compound	space group	theory	E_form [eV per atom]
MgAg2SiSe4	I-4	r2SCAN	-0.62